First-principles data

DFT-PBEsol gives Cr2N2NbW (P4/nmm, no. 129) (P4/nmm chemical order, 0% hetero-pairs) a N(E) within ~0.4 eV of E_F of 0.478 states/eV per atom.
DFT-PBE gives PdCo (P-3m1) (-3% biaxial strain in the (0001) plane, other dimensions held) (remark: not the ground state; doubtful: the average over energy may be far from the value at the Fermi level itself, and can even change the other way) a N(E) within ~0.4 eV of E_F of 0.988 states/eV per atom.
DFT-PBE predicts that Co4Ni3Si4Ti (Pm, no. 6) has a N(E) within ~0.4 eV of E_F of 0.735 states/eV per atom.
rev-vdW-DF2 gives CuO6Sn5 (P4mm, no. 99) a N(E) within ~0.4 eV of E_F of 0.141 states/eV per atom.
DFT (LDA) gives B6N5P (Cm, no. 8) ((001)-plane biaxial strain: -0.8%) a N(E) within ~0.4 eV of E_F of 0.110 states/eV per atom.
PBE+D3(BJ) gives Mo2S7SeTa2 (P3m1, no. 156) (remark: doubtful) a N(E) within ~0.4 eV of E_F of 0.338 states/eV per atom.
GFN1-xTB (tight binding) predicts that tungsten(VI) sulfide (WS3) (P6/mmm, no. 191) (6 GPa) has a N(E) within ~0.4 eV of E_F of 0.286 states/eV per atom.
rSCAN predicts that Co6Ge3MgSi3 (P-6m2, no. 187) (3 GPa) has a N(E) within ~0.4 eV of E_F of 0.428 states/eV per atom.
DFT-PBEsol predicts that Ga3N2Sb (P3m1) (on the lattice of Ga3N2As) has a N(E) within ~0.4 eV of E_F of 0.251 states/eV per atom.
DFT-r2SCAN gives SnSi11 (C222) (+1.6% biaxial strain in the (001) plane, other dimensions held) a N(E) within ~0.4 eV of E_F of 0.346 states/eV per atom and an average in-plane normal stress (+ tensile, − compressive) of 3.614 GPa.
DFT (LDA) predicts that As2MgP2Ru6 (Amm2, no. 38) ((001)-plane biaxial strain: +2%) has a N(E) within ~0.4 eV of E_F of 0.652 states/eV per atom.
WC predicts that BaMn4O8 (R-3m, no. 166) has a N(E) within ~0.4 eV of E_F of 0.398 states/eV per atom, a spin polarization near E_F of -99.05 % and a largest on-site spin moment of 2.340 μB.
PBE+D3(BJ) predicts that ReSe8W3 (P-6m2, no. 187) has a N(E) within ~0.4 eV of E_F of 0.246 states/eV per atom, a spin polarization near E_F of 14.92 %, a shear modulus (VRH average) of 39.47 GPa, a VRH Young's modulus of 94.21 GPa, an elastic tensor component C11 of 151.8 GPa and an elastic tensor component C12 of 19.76 GPa.
SCAN predicts that HfMo2N3 (Cm, no. 8) has a N(E) within ~0.4 eV of E_F of 0.272 states/eV per atom.
DFT-PBE predicts that C3N5Nb8 (Pmmm, no. 47) ((001)-plane biaxial strain: +0.5%) has a N(E) within ~0.4 eV of E_F of 0.426 states/eV per atom and an average in-plane normal stress (+ tensile, − compressive) of 2.112 GPa.
DFT-r2SCAN gives dinickel silicide (Ni2Si) (Pnma, no. 62) (uniaxial strain ∥ [100]: +1%) a N(E) within ~0.4 eV of E_F of 0.393 states/eV per atom.
PBE+D3(BJ) gives BiVAs2Br2 (Pmm2) (remark: doubtful) a N(E) within ~0.4 eV of E_F of 0.422 states/eV per atom and a largest on-site spin moment of 2.169 μB.
DFT-PBE predicts that Rh3Te8 (R-3) (-1.5% uniaxial strain along [1-100]) has a N(E) within ~0.4 eV of E_F of 0.337 states/eV per atom.
SCAN gives MnPtSb (P4/nmm, no. 129) (remark: doubtful) a N(E) within ~0.4 eV of E_F of 0.520 states/eV per atom.
RPBE gives Si8Ti3V (Pmm2, no. 25) a N(E) within ~0.4 eV of E_F of 0.405 states/eV per atom.
DFT-r2SCAN predicts that Ge3Sb2Se3Te3 (C2/m) has a N(E) within ~0.4 eV of E_F of 0.235 states/eV per atom.
optB88-vdW gives W3TiS2Se6 (P3m1) a N(E) within ~0.4 eV of E_F of 0.162 states/eV per atom.
DFT-PBEsol gives Mo4NbP6Ta (Cm, no. 8) ((100)-plane biaxial strain: -1.5%) (remark: doubtful: the average over energy may be far from the value at the Fermi level itself, and can even change the other way) a N(E) within ~0.4 eV of E_F of 0.425 states/eV per atom.
DFT (LDA) gives Ba3O9Pb2Zr (P4/mmm, no. 123) (remark: doubtful) a N(E) within ~0.4 eV of E_F of 0.046 states/eV per atom.